tetragonal Cu4ZrS4 (I-42m) was studied in DFT-PBEsol (remark: doubtful), where its CBM effective mass equals 0.53 m₀. Within r2SCAN50, C6Br6 (P21/c) is found to have a calculated min. direct gap of 6.320 eV. Within MS-B86bl, MnCo2Pb (Fm-3m) (-0.75% uniaxial strain along [001]) is found to have an average volume per atom of 14.0 Å³/atom. Within GLLB-SC, cubic SrPtF6 (Fm-3m) (under biaxial strain of +4.5% in the (001) plane, other dimensions fixed) (remark: doubtful) is found to have a CBM effective mass of 2.54 m₀. Within PBEsol+DMFT, trigonal ordered Hf0.5Ti1.5SiC3 (P3m1) is found to have a max. long-lived d moment (PM state) of 0.045 μB and a max. instantaneous d moment of 1.468 μB. Within SOGGA, Fe6Al2GaB6 (C2/m) is found to have a magnetization M of 0.49 Bohr magnetons per atom. Within rVV10, XeF2 (I4/mmm) (+0.75% uniaxial strain along [001]) is found to have an average volume per atom of 20.6 Å³/atom. rhombohedral Cd6HgS7 (R3m) was studied in DFT-r2SCAN, where its ρ equals 5.103 g/cm³, its nearest-neighbor distance averaged over all atoms equals 2.549 Å, its lattice parameter a equals 4.167 Å, its unit cell dimension c equals 71.38 Å and its average distance from the S site to its 4 nearest neighbors equals 2.551 Å. orthorhombic BaRu2Ga5 (Immm) (biaxial ε∥ = +1%, (001) plane) was studied in DFT-PBEsol, where its average volume per atom equals 19.5 Å³/atom. Within DFT-r2SCAN, hexagonal TiWAlC (P-6m2) is found to have an electronic DOS in a window of about ±0.2 eV centered on the Fermi energy of 0.549 states/eV per atom. rhombohedral Ti2V3Cu (R-3m) was studied in DFT (LDA), where its average volume per atom equals 13.6 Å³/atom. Ti2AlC MAX phase (P63/mmc) was studied in DFT-PBEsol, where its lattice parameter a equals 3.038 Å, its unit cell dimension c equals 13.63 Å, its ρ equals 4.107 g/cm³ and its nearest-neighbor distance averaged over all atoms equals 2.285 Å. In experiments on Ti2AlC (P63/mmc), a = 3.04 Å (Cr2AlC type) and the density is 4.1 g/cm³ (211 MAX phase).